Formula & Symmetry & Case & Method & Remark & Result \\
\hline
NbN & P-6m2 & interstitial Ti & optB86b-vdW on r2SCAN geometries & not checked against measurements & Ti defect formation energy (reference: elemental bulk Ti) 9.40 eV \\
CTi & Fm-3m, no. 225 & one O atom captured by the Ti monovacancy, V_Ti-trapped O, 5 Ti/2 C coordination, host C relaxed away from lattice sites, V_Ti formation counted, referenced to O2(g) and pure Ti & RPBE on rescaled r2SCAN geometries & not checked against measurements & E_sol (no ZPE) 1.19 eV; solution energy with zero-point vibrational energy (ZPVE) evaluated at the r2SCAN level 1.23 eV \\
W & Im-3m, no. 229 & Cd(W) center & optB86b-vdW on r2SCAN geometries & not checked against measurements & Cd defect formation energy (reference: elemental bulk Cd) 2.25 eV \\
hydrogenated amorphous silicon, with 10% H (modelled as H12Si108) & - & one Kr atom, at one cell's lowest site, centred 2.48 Å from the nearest atom of the undisturbed glass, closest contact Kr to H 2.69 Å & PBE0-D3(BJ) on r2SCAN+rVV10 geometries & not checked against measurements; a learned potential made the glass & E(host + dissolved gas) − E(host) − E(free gas) -0.19 eV \\
N5Ta4 & I4/m, no. 87 & Ni(i) center & PBEsol on r2SCAN geometries & not checked against measurements & Ni defect formation energy (reference: elemental bulk Ni) 1.86 eV \\
Pd2Si & P-62m, no. 189 & Bi(Pd) center, energetically preferred site among the inequivalent ones & optB86b-vdW on r2SCAN geometries & not checked against measurements & defect formation energy of dissolved Bi, chemical potentials fixed by bulk Bi and bulk Pd 2.37 eV \\
interstitial W in a-SiCN:H with 39 at.% H & - & net charge +1, Fermi energy at midgap, cell average over ground-state sites & HSE06 on r2SCAN geometries & not checked against measurements; the glass is a bond-switching model & solution energy (atomic W reference) -3.20 eV \\
Mo atom dissolved interstitially in amorphous GeSe & - & net charge +4, Fermi energy at midgap, cell average over ground-state sites & PBEsol on r2SCAN geometries & not checked against measurements; a learned potential made the glass; charge or spin leaves the guest in some cells & formation energy in the Mo-rich limit (bulk Mo reference) 1.59 eV; solution energy (atomic Mo reference) -5.53 eV \\
NZr & Fm-3m, no. 225 & In(i) center & RPBE on r2SCAN geometries & not checked against measurements; it pushes an atom of N off its site & In defect formation energy (reference: elemental bulk In) 11.88 eV \\
CoTi & Pm-3m, no. 221 & C(i) center, ground-state configuration, C adjacent to 2 Co and 4 Ti, for CH4 reacting to give dissolved C and free H2 & RPBE on rescaled r2SCAN geometries & not checked against measurements; run without spin, though r2SCAN and PBEsol would make the crystal ferromagnetic & E_sol (no ZPE) 0.60 eV; solution energy with zero-point vibrational energy (ZPVE) evaluated at the r2SCAN level 0.07 eV \\
Si2Ti & Cmcm, no. 63 & Pd(Ti) center, chemical potentials bounded by the elemental phases or spontaneous vacancy formation, competing compounds not considered & optB86b-vdW on r2SCAN geometries & not checked against measurements & defect formation energy of dissolved Pd, Ti-rich chemical potentials, bulk Pd reference 2.55 eV; defect formation energy of dissolved Pd, Si-rich chemical potentials, bulk Pd reference 0.85 eV \\
Hf & P6_3/mmc, no. 194 & Rh(Hf) center & r2SCAN & not checked against measurements & Rh defect formation energy (reference: elemental bulk Rh) -0.49 eV \\